compound & symmetry & theory & result \\
\hline
YNiPdGe2 & I-4m2 & r2SCAN meta-GGA & modulus of elasticity in shear 44.8 GPa; elastic modulus 120 GPa; Poisson's ratio (μ) 0.34; mass density 7.74 g/cm³; bulk modulus under hydrostatic loading 124 GPa; universal anisotropy index (5G_V/G_R + K_V/K_R − 6) 0.32 \\
Mn3Cr3W2O16 & P1 & r2SCAN+U shifted to the HSE06 gap & calculated absorption edge offset above E_g 0.08 eV; energy at which direct absorption first reaches 10 per micrometre 2.84 eV; 589 nm absorption coefficient due to k-conserving transitions 2.1 per μm; limiting efficiency of a 0.5-micrometre-thick solar cell based on the direct absorption spectrum 21.2 % \\
ErAcNpO6 & P-31c & r2SCAN meta-GGA & Np–O nearest-neighbor distance 2.07 Å; Er–O nearest-neighbor distance 2.23 Å; Ac–O nearest-neighbor distance 2.56 Å \\
Y2Ru2Zn2C & C2/m & r2SCAN meta-GGA & Y 4d orbital occupancy per atom 2.2; Y 4d-band center vs. E_F (occupied states) -2.34 eV; Ru 4d orbital occupancy per atom 7.4; Ru 4d-band center vs. E_F (occupied states) -2.75 eV; Zn 3d orbital occupancy per atom 9.9; Zn 3d-band center vs. E_F (occupied states) -7.28 eV \\